{"formula": "orthorhombic Al-W compound AlW2", "sg": "Fmmm", "xc": "vdW-DF-cx", "remark": "doubtful: it includes the strain energy of another functional's geometry", "formation energy [eV per atom]": 0.03}
{"formula": "hexagonal TaWN2 (tantalum tungsten nitride)", "sg": "P-6m2", "xc": "r²SCAN", "formation energy [eV per atom]": -0.73}
{"formula": "trigonal H2CaCdO2Cl2", "sg": "P3m1", "case": "superlattice with 3/3 periodicity", "xc": "r²SCAN", "formation energy [eV per atom]": -1.81}
{"formula": "tetragonal ordered LaAl0.5Ga0.5O3", "sg": "P4/mmm", "case": "superlattice with 2/2 periodicity", "xc": "PBE+D3(BJ)", "remark": "doubtful: it includes the strain energy of another functional's geometry", "formation energy [eV per atom]": -3.00}
{"formula": "monoclinic ordered Sn0.25Ge0.25Si0.5O2", "sg": "Pm", "case": "superlattice with 2/2 periodicity", "xc": "MACE-MPA-0+D3(BJ) (machine-learned potential)", "formation energy [eV per atom]": -2.30}
{"formula": "TiAlW4", "sg": "Cmmm", "case": "1 + 1 superlattice", "xc": "r2SCAN+rVV10", "remark": "doubtful: it includes the strain energy of another functional's geometry", "formation energy [eV per atom]": 0.00}
{"formula": "tetragonal KLiTe (potassium lithium telluride)", "sg": "P4/nmm", "xc": "LDA", "remark": "doubtful: it includes the strain energy of another functional's geometry", "formation energy [eV per atom]": -1.12}
{"formula": "rhombohedral InGaSbBi", "sg": "R3m", "case": "superlattice with 1/1 periodicity", "xc": "GGA-PBEsol", "formation energy [eV per atom]": 0.01}
{"formula": "TaSSe", "case": "sheet", "xc": "LDA", "remark": "doubtful: it includes the strain energy of another functional's geometry", "formation energy [eV per atom]": -0.97}
{"formula": "Co2NiPdSi3Ge", "sg": "Pm", "case": "2 + 2 superlattice", "xc": "MACE-MPA-0 (machine-learned potential)", "formation energy [eV per atom]": -0.45}
{"formula": "orthorhombic MnFeW2Si4 (manganese iron tungsten silicide)", "sg": "Pmm2", "case": "superlattice with 1/1 periodicity", "xc": "r2SCAN+rVV10", "remark": "doubtful: it includes the strain energy of another functional's geometry", "formation energy [eV per atom]": 0.02}
{"formula": "Ba2TaSnO6", "sg": "P4/mmm", "xc": "SCAN", "remark": "doubtful: it includes the strain energy of another functional's geometry", "formation energy [eV per atom]": -2.85}
{"formula": "monoclinic CoNi3Al4Si4 (cobalt nickel aluminum silicide)", "sg": "P21/m", "case": "superlattice with 4/4 periodicity", "xc": "MACE-MPA-0 (machine-learned potential)", "formation energy [eV per atom]": -0.45}
{"formula": "Tl2O", "case": "sheet", "xc": "PBE+D3(BJ)", "formation energy [eV per atom]": -0.47}
{"formula": "monoclinic ordered Ga0.5Al0.25In0.25As0.5Sb0.5", "sg": "Pm", "case": "superlattice with 3/3 periodicity", "xc": "PET-OMAD-S (machine-learned potential)", "formation energy [eV per atom]": -0.20}
{"formula": "AgCuSn", "sg": "I4/mmm", "xc": "r²SCAN", "formation energy [eV per atom]": 0.09}
{"formula": "Pb4GeCSn2", "sg": "P-4m2", "case": "1 + 1 superlattice", "xc": "GGA-PBEsol", "formation energy [eV per atom]": 0.68}
{"formula": "SnMoNi6", "sg": "Pmm2", "case": "1 + 1 superlattice", "xc": "LDA", "formation energy [eV per atom]": -0.13}
{"formula": "tetragonal Li4Ag2BiSb (lithium silver bismuth antimonide)", "sg": "P-4m2", "case": "superlattice with 2/2 periodicity", "xc": "PET-OMAD-S (machine-learned potential)", "formation energy [eV per atom]": -0.42}
{"formula": "hexagonal Y-Au-Sn compound YAuSn", "sg": "P63mc", "xc": "PET-OMat-S (machine-learned potential)", "formation energy [eV per atom]": -0.85}
{"formula": "SnBiSbTe4", "case": "sheet", "xc": "PET-OMat-S (machine-learned potential)", "remark": "doubtful: it includes the strain energy of another functional's geometry", "formation energy [eV per atom]": -0.21}
{"formula": "trigonal AlBN2", "sg": "P3m1", "xc": "GGA-PBEsol", "formation energy [eV per atom]": -1.07}
{"formula": "AlInGa2SbAs3", "sg": "R3m", "case": "2 + 2 superlattice", "xc": "GGA-PBE", "formation energy [eV per atom]": -0.25}
{"formula": "molybdenum(IV) telluride (MoTe2)", "case": "sheet", "xc": "rev-vdW-DF2", "formation energy [eV per atom]": -0.17}
{"formula": "YScAl2N4", "sg": "Cm", "xc": "r²SCAN", "formation energy [eV per atom]": -1.57}
{"formula": "monoclinic Co-Ni-Cu compound CoNiCu2", "sg": "P2/m", "case": "superlattice with 1/1 periodicity", "xc": "GGA-PBE", "formation energy [eV per atom]": 0.05}
{"formula": "hexagonal NbPbS2 (niobium lead sulfide)", "sg": "P63/mmc", "xc": "SCAN", "remark": "doubtful: it includes the strain energy of another functional's geometry", "formation energy [eV per atom]": -1.01}
{"formula": "rhombohedral ordered In0.5Al0.5Sb", "sg": "R3m", "xc": "r2SCAN+D4", "remark": "doubtful: it includes the strain energy of another functional's geometry", "formation energy [eV per atom]": -0.20}
{"formula": "ScInO3", "sg": "P3m1", "case": "3 + 3 superlattice", "xc": "MACE-MPA-0 (machine-learned potential)", "formation energy [eV per atom]": -2.57}
{"formula": "hexagonal SbTaC2", "sg": "P63mc", "xc": "r2SCAN+rVV10", "remark": "doubtful: it includes the strain energy of another functional's geometry", "formation energy [eV per atom]": 0.58}
{"formula": "HfSSe", "sg": "C2/m", "xc": "rev-vdW-DF2", "formation energy [eV per atom]": -1.53}
{"formula": "rhombohedral ordered AlP0.5Sb0.5", "sg": "R3m", "xc": "GGA-PBE", "formation energy [eV per atom]": -0.31}